First-principles data

- HfTiO4 (C2), (100) surface, 4.9 Å film: GGA-PBE surface energy 0.8 J/m2
- Cu$_5$W (#182): GGA-PBE lattice constant a 4.518 Å, lattice constant c 8.682 Å, density 10.85 g/cm³, mean distance to the nearest neighbour 2.598 Å, shortest distance between two atoms 2.587 Å
- NbTi$_2$CN$_2$ (#71): SevenNet-l3i5 (machine-learned potential) (remark: without LO-TO splitting) highest zone-center phonon 677 cm-1
- AgCo (#187): DFT-LDA (remark: without LO-TO splitting) highest zone-center phonon 245 cm-1
- Ag$_3$ClBr$_2$ (#164), Hg$_{Ag}$ (next to 3 Br and 3 Cl), site fraction 1/12: GGA-PBE lattice constant a 4.110 Å, lattice constant c 10.01 Å, mean distance from the doped site to its 6 nearest neighbours 3.028 Å, change in volume per atom 1.823 %
- GeSb$_2$Te$_4$ (10$\bar{1}$1) surface (#166), 3.7 Å thin film: GGA-PBE work function 4.8 eV
- Sn$_3$SiGe$_2$O$_{12}$ (#3): MACE-MPA-0 (machine-learned potential) transverse speed of sound in a polycrystal 1.873 km/s, elastic Debye temperature 243.4 K
- GaHf$_2$ (101) surface (#140), 10.4 Å thin film: GGA-PBE work function 3.7 eV